Calculated properties

formula; space group; case; theory; remark; result; experimental value
Y3RuGa3Ge2; P-62m, #189; (10-10) surface, 6.0 Å film; r2SCAN; -; E_surf 1.28 J/m2; -
Sn7Ge2Si7; P2, #3; -; r2SCAN; -; "lattice parameter a 5.957 Å; lattice parameter b 5.988 Å; lattice constant c 11.89 Å"; -
AgAlSe2; P3m1, #156; (11-20) surface, 3.7 Å film; HSE06; doubtful: the cells may differ in a second way, such as a distortion that only some of them made, so their differences needn't come from the stated change; computed band-gap energy 3.41 eV; bulk AgAlSe2 (chalcopyrite, I-42d): band gap = 2.55 eV
FeIr3; Pm-3m, #221; substitutional tin on the iridium site (SnIr), 1 in 24; r2SCAN; -; substitution energy E_sub 0.33 eV; -
Ca4GeTe5; I4; -; vdW-DF3-opt2; doubtful: it includes the strain energy of another functional's geometry; formation energy per atom -1.36 eV/atom; -
HfPtNiZn; F-43m, #216; neutral platinum vacancy (VPt), 32-atom cell; BEEF-vdW; -; DOS near EF (about ±0.4 eV) 0.606 states/eV per atom; -
Nb4GeC2Sb; P-6m2, #187; substitutional gallium on the germanium site (GaGe), 1 in 4; HSE03; -; DOS near EF (about ±0.4 eV) 0.402 states/eV per atom; -
BaZrIr; P4/nmm; (100) surface, 14.0 Å film; HSE06; -; computed band-gap energy 0.00 eV; -
In2Ga2SeTe3; P3m1, #156; substitutional cadmium on the indium site (CdIn) (site 1 of 2), 1 in 8; r2SCAN0; doubtful; "cell spin magnetic moment 0.500 Bohr magnetons; largest local spin magnetic moment μ_spin 0.127 Bohr magnetons"; -
Mg2VO3; Immm; neutral V vacancy, 48-atom cell; B3PW91; -; "computed largest Eg near the Fermi energy 2.393 eV; computed occupied-unoccupied gap 0.322 eV; cell spin magnetic moment 1.004 Bohr magnetons; largest local spin magnetic moment μ_spin 2.572 Bohr magnetons"; -
TaPtSe5; Cmcm; sheet, 1 layer; HSE06+D3(BJ); doubtful; DOS near EF (about ±0.2 eV) 0.131 states/eV per atom; -
ZnAs2; P21/c; Co substituting for Zn (site 1 of 2), 1 in 8; r2SCAN; -; "cell spin magnetic moment 3 Bohr magnetons; largest local spin magnetic moment μ_spin 2.169 Bohr magnetons"; -
Sr2Ag2Ge; C2/c, #15; (010) surface, 6.0 Å film; HSEsol; doubtful: it includes the strain energy of another functional's geometry; E_surf 0.75 J/m2; -
Co2B; I4/mcm, #140; (100) surface, 9.8 Å film; HISS; -; "DOS near EF (about ±0.2 eV) 0.089 states/eV per atom; spin polarization P close to the Fermi level 99.13 %; largest local spin magnetic moment μ_spin 1.854 Bohr magnetons"; -
cubic Cs2NaAlF6; Fm-3m, #225; (110) surface, 12.1 Å film; PBEsol+D3; -; CBM depth below vacuum 1.12 eV; -
Pd3Te4; C2/m; -; HSE06; -; DOS near EF (about ±0.4 eV) 0.395 states/eV per atom; -
MgRh2Si; Fm-3m, #225; neutral magnesium vacancy (VMg), 32-atom cell; AM05; -; DOS near EF (about ±0.4 eV) 0.252 states/eV per atom; -
WPtAl; I-4m2, #119; neutral tungsten vacancy (VW) (next to 6 Al, 4 Pt and 2 W), 24-atom cell, from the pure elements; HSE06; doubtful: it includes the strain energy of another functional's geometry; formation enthalpy 1.31 eV; -
Ca2MgPt2; Immm, #71; (100) surface, 8.6 Å film; MGGAC; doubtful; DOS near EF (about ±0.2 eV) 0.427 states/eV per atom; -
WRh; P4/mmm, #123; (101) surface, 11.2 Å film; r2SCAN; -; E_surf 2.78 J/m2; -
SrCaAg2; Pmma, #51; neutral silver vacancy (VAg) (next to 2 Ag, 6 Ca and 1 Sr), 32-atom cell; HSE06; -; DOS near EF (about ±0.4 eV) 0.499 states/eV per atom; -
In7P2Sb5; P1; neutral P vacancy (site 1 of 2), 28-atom cell, from the pure elements; LDA; doubtful: it includes the strain energy of another functional's geometry; formation enthalpy 2.38 eV; -
Ta4SiSe8; F-43m; (001) surface, 5.2 Å film; r2SCAN+SOC; -; E_surf 0.30 J/m2; -
Pt5PdTe12; C2/m; neutral Te vacancy (site 3 of 4), 36-atom cell, from the pure elements; r2SCAN-L; doubtful: it includes the strain energy of another functional's geometry; formation enthalpy 1.46 eV; -
Zr8Ga4CN3; P-3m1; neutral Zr vacancy (site 1 of 4), 48-atom cell, from the pure elements; r2SCAN+D3(BJ); -; formation enthalpy 5.49 eV; -
V7Ru; Im-3m, #229; substitutional niobium on the vanadium site (Nb_V) (next to 8 V), 1 in 28; GAM; -; DOS near EF (about ±0.4 eV) 1.351 states/eV per atom; -
CsAuC2; P4/mmm, #123; (110) surface, 6.7 Å film; r2SCAN+rVV10+SOC; -; computed Eg^dir 1.865 eV; -
Hf2CSe MAX phase; -; -; PBEsol; -; "DOS near EF (about ±0.2 eV) 0.166 states/eV per atom; VRH shear modulus G 124.2 GPa; isotropic Young's modulus in the Voigt–Reuss–Hill (VRH) scheme 301.0 GPa; second-order elastic constant C11 314.0 GPa; second-order elastic constant C12 85.78 GPa; second-order elastic constant C13 109.5 GPa"; -
Ba4AsP; P4/mmm, #123; (101) surface, 17.6 Å film; PBEsol; -; DOS near EF (about ±0.2 eV) 0.801 states/eV per atom; -
FeCo3Pt; P21/m, #11; (010) surface, 7.2 Å film; r2SCAN; -; E_surf 2.25 J/m2; -
Ta2RuN3; P-62m; -; PBEsol; -; formation energy per atom -0.86 eV/atom; -
Mg2HgZnS4; I-42m, #121; (100) surface, 5.7 Å film; r2SCAN; -; CBM depth below vacuum 3.68 eV; -